Computed values

| crystal | system | method | net upward shift of the aluminum atom 8.76 fs into the trajectory [Å] | net upward shift of the aluminum atom 18.08 fs into the trajectory [Å] | net upward shift of the aluminum atom 26.19 fs into the trajectory [Å] | net upward shift of the aluminum atom 36.62 fs into the trajectory [Å] | net upward shift of the aluminum atom 48.27 fs into the trajectory [Å] | net upward shift of the aluminum atom 59.4 fs into the trajectory [Å] |
|---|---|---|---|---|---|---|---|---|
| initially bare Al(111), then modified (added O: 1.2 per nm²) | recoil ejection of Al from the surface, kick along the outward normal to the Al atom, which has 9 Al-Al and 1 Al-O bonds to the surface and lies 0.76 Å below the highest atom, 0.83 nm² cell at 0 K, one trajectory after a recoil of 5.224 eV | r²SCAN molecular dynamics | 0.53 | 1.06 | 1.51 | 2.04 | 2.58 | 3.02 |